DFT results

## cubic HfO₂ (space group Fm3̄m)
PBE results
energy relative to the P21/c structure: 80.34 meV/atom

## akimotoite (MgSiO3) (space group R-3)
PBE+D3(BJ) results
remark: doubtful: it includes the strain energy of another functional's geometry
energy relative to the P21/c structure: 58.60 meV/atom

## rutile-type ZrO₂
MACE-MPA-0 (machine-learned potential) results
energy relative to the P21/c structure: 45.12 meV/atom

## WO3 (space group P4/nmm)
PET-OMAD-S (machine-learned potential) results
energy relative to the P21/c structure: 4.63 meV/atom